Task: estimate the r2SCAN result for diamond-cubic Si (Fd-3m) with 3.12% of its atoms replaced by N (1.5×10²¹ cm⁻³) (ordered neutral dopants, r2SCAN lattice parameters of the pristine host, site symmetry 3m) (remark: another form is close in energy, and other methods may prefer it).
Answer: average relative change in lattice parameter for an unconstrained cell -0.937 % and linear lattice strain per unit dopant concentration -6.05 Å^3

Task: estimate the r2SCAN result for Cd-doped GaAs (F-43m, 3.4×10²⁰ cm⁻³, 1.56% of Ga sites substituted) (neutral dopants in a periodic supercell, undoped r2SCAN lattice parameters).
Answer: average relative change in lattice parameter for an unconstrained cell 0.104 % and linear lattice strain per unit dopant concentration 3.04 Å^3

Task: estimate the r2SCAN result for Mo-substituted ZnO (P63mc, Zn-site dopant fraction 6.25%, dopant concentration 2.6×10²¹ cm⁻³) (neutral dopants in a periodic supercell, undoped r2SCAN lattice parameters) (remark: not checked against measurements).
Answer: average relative change in lattice parameter for an unconstrained cell 0.725 %, c-axis strain ε_c for an unconstrained cell -0.684 %, in-plane lattice strain (⊥ c) on relaxing the cell 1.430 %, linear lattice strain per unit dopant concentration 2.74 Å^3 and theoretical lattice-strain component of ΔE_g upon doping -0.006 eV

Q: What does r2SCAN give for O-doped InAs (F-43m, 5.6×10²⁰ cm⁻³, 3.12% of As sites substituted) (periodic dopants (q = 0), undoped r2SCAN+rVV10 cell) (remark: not checked against measurements)?
A: The average relative change in lattice parameter for an unconstrained cell is -0.446 %, the linear lattice strain per unit dopant concentration is -8.03 Å^3 and the theoretical lattice-strain component of ΔE_g upon doping is 0.074 eV.

Q: What does r2SCAN give for tantalum-doped R3m InGaZnO4 with a dopant concentration of 1.4×10²¹ cm⁻³ (11.1% of the indium sites) (periodically doped crystal with unmixed Ga and Zn layers, dopants neutral, r2SCAN cell kept as before doping) (remark: not checked against measurements)?
A: The average relative change in lattice parameter for an unconstrained cell is 0.307 %, the c-axis strain ε_c for an unconstrained cell is 0.419 %, the in-plane lattice strain (⊥ c) on relaxing the cell is 0.251 %, the linear lattice strain per unit dopant concentration is 2.25 Å^3 and the theoretical lattice-strain component of ΔE_g upon doping is -0.038 eV.

Task: estimate the r2SCAN result for gallium-doped P6₃mc ZnO with 1.39% substitution on the zinc sublattice (5.9×10²⁰ dopant atoms/cm³) (neutral dopants in a periodic supercell, undoped r2SCAN lattice parameters) (remark: not checked against measurements).
Answer: average relative change in lattice parameter for an unconstrained cell 0.053 %, c-axis strain ε_c for an unconstrained cell 0.098 %, in-plane lattice strain (⊥ c) on relaxing the cell 0.031 %, linear lattice strain per unit dopant concentration 0.90 Å^3 and theoretical lattice-strain component of ΔE_g upon doping -0.003 eV

Task: estimate the r2SCAN result for diamond-cubic Ge (Fd-3m) with 3.12% of its atoms replaced by Bi (1.4×10²¹ cm⁻³) (neutral dopants in a periodic supercell, undoped r2SCAN lattice parameters) (remark: rough, as the carriers share unlike valleys).
Answer: average relative change in lattice parameter for an unconstrained cell 0.959 % and linear lattice strain per unit dopant concentration 7.02 Å^3

Task: estimate the r2SCAN result for C-doped GaAs (F-43m, 6.9×10²⁰ cm⁻³, 3.12% of As sites substituted) (neutral dopants in a periodic supercell, undoped r2SCAN lattice parameters).
Answer: average relative change in lattice parameter for an unconstrained cell -0.617 % and linear lattice strain per unit dopant concentration -8.99 Å^3

Q: What does r2SCAN give for InP (F-43m) with Mg on 3.12% of the In sites (6.1×10²⁰ cm⁻³) (periodic array of neutral dopants, at the undoped r2SCAN+rVV10 lattice) (remark: not checked against measurements)?
A: The average relative change in lattice parameter for an unconstrained cell is -0.075 %, the linear lattice strain per unit dopant concentration is -1.23 Å^3 and the theoretical lattice-strain component of ΔE_g upon doping is 0.013 eV.

Task: estimate the r2SCAN result for Si:Ga (Fd-3m, [Ga] = 3.9×10²⁰ cm⁻³, 0.781% of Si sites) (neutral dopants in a periodic supercell, undoped r2SCAN lattice parameters).
Answer: average relative change in lattice parameter for an unconstrained cell 0.036 % and linear lattice strain per unit dopant concentration 0.93 Å^3

Q: What does r2SCAN give for scandium-doped R3m InGaZnO4 with a dopant concentration of 3.1×10²¹ cm⁻³ (25% of the gallium sites) (periodically doped crystal with unmixed Ga and Zn layers, dopants neutral, r2SCAN cell kept as before doping) (remark: not checked against measurements)?
A: The average relative change in lattice parameter for an unconstrained cell is 0.650 %, the c-axis strain ε_c for an unconstrained cell is 0.670 %, the in-plane lattice strain (⊥ c) on relaxing the cell is 0.640 %, the linear lattice strain per unit dopant concentration is 2.12 Å^3 and the theoretical lattice-strain component of ΔE_g upon doping is -0.076 eV.

Q: What does r2SCAN give for B-doped SiGe (F-43m, 3.7×10²⁰ cm⁻³, 1.56% of Ge sites substituted) (neutral dopants arranged periodically in an ordered alloy, cell fixed to the undoped r2SCAN cell) (remark: not checked against measurements)?
A: The average relative change in lattice parameter for an unconstrained cell is -0.263 %, the linear lattice strain per unit dopant concentration is -7.18 Å^3 and the theoretical lattice-strain component of ΔE_g upon doping is -0.012 eV.